DFT results

DFT-r2SCAN run on trigonal Hf2Pt9Ti in P-3m1, -2.25% biaxial strain in the (0001) plane finished: density of states within about 0.4 eV of the Fermi level = 0.401 states/eV per atom, energy relative to the unstrained cell = 26.65 meV/atom, mean in-plane stress, positive in tension = -12.72 GPa
DFT-r2SCAN run on rhombohedral Ga2GdIr6Y3 in R3m finished: density of states within about 0.4 eV of the Fermi level = 0.579 states/eV per atom, spin polarisation near the Fermi level = 2.04 %, highest zone-centre vibration of the computed cell = 268.9 cm⁻¹, largest spin moment on one atom = 7.097 μB, energy of mixing from Y2Ir3Ga and Gd2Ir3Ga in the R-3m structure = 1.209 meV/atom
optB88-vdW run on orthorhombic HfInTi2 in Cmmm finished: density of states within about 0.4 eV of the Fermi level = 1.227 states/eV per atom
DFT-r2SCAN run on tetragonal Co2GaNb in I4/mmm finished: density of states within about 0.4 eV of the Fermi level = 0.258 states/eV per atom, spin polarisation near the Fermi level = 74.86 %, highest zone-centre vibration of the computed cell = 257.0 cm⁻¹, largest spin moment on one atom = 1.169 μB
DFT (LDA) run on Ni2CuSn in P4/mmm finished: density of states within about 0.4 eV of the Fermi level = 0.506 states/eV per atom
LDA+SOC run on tetragonal CGe3 in P-4m2 finished: density of states within about 0.4 eV of the Fermi level = 0.120 states/eV per atom
DFT (LDA) run on rhombohedral AlPd in R-3m finished: density of states within about 0.4 eV of the Fermi level = 0.318 states/eV per atom
DFT-HSE06 run on monoclinic GaGeNb10 in C2/m finished: density of states within about 0.4 eV of the Fermi level = 0.664 states/eV per atom, energy of mixing from Nb5Ge and Nb5Ga in the Cmmm structure = -0.814 meV/atom
DFT-r2SCAN run on trigonal N3Nb2Ta in P31m, on the lattice of TaW2N3 finished: density of states within about 0.4 eV of the Fermi level = 0.298 states/eV per atom
optB86b-vdW run on tetragonal Al2MoV8W in I4/mmm finished: density of states within about 0.4 eV of the Fermi level = 0.990 states/eV per atom
DFT-PBEsol run on Ni2AgAl in Fmmm finished: density of states within about 0.4 eV of the Fermi level = 0.451 states/eV per atom, highest zone-centre vibration of the computed cell = 310.3 cm⁻¹
DFT-r2SCAN run on monoclinic Cu3IrMg6Rh2 in C2/m, at 6 GPa finished: density of states within about 0.4 eV of the Fermi level = 0.306 states/eV per atom